Calculated properties

1. Ca4SrBa3Si4 (Pm): DFT-PBEsol V/N 31.3 Å³/atom
2. CdCaO2 (P4/mmm), 3:3 superlattice: DFT-PBEsol V/N 13.2 Å³/atom